## Ge₃S₃SeSn₃Te₂ (Cm, monoclinic)
LAK results
remark: doubtful: it includes the strain energy of another functional's geometry
mixing energy relative to SnGeSTe and SnGeSSe in the R3m structure: -0.544 meV atom⁻¹